DFT results

[transition-state theory on rev-vdW-DF2//r2SCAN+rVV10] otherwise H-passivated Si(110) surface, reaction SbH3(g) → SbH2* + H* (dissociative adsorption) at two bonded surface atoms (bare Si and bare Si), 1.25 nm² cell (remark: r2SCAN+rVV10 missed its lab check on barriers): log10 r (r in s⁻¹ per free site), from the gas phase at 1 Torr and 400 °C = 3.9, log10 r (r in s⁻¹ per free site), from the gas phase at 1 Torr and 600 °C = 3.5, log10 r (r in s⁻¹ per free site), from the gas phase at 1 Torr and 800 °C = 3.2, log10 r (r in s⁻¹ per free site), from the gas phase at 1 Torr and 1000 °C = 3.1, log10(k/s⁻¹) from the adsorbed state at 400 °C = 11.2, log10(k/s⁻¹) from the adsorbed state at 600 °C = 11.4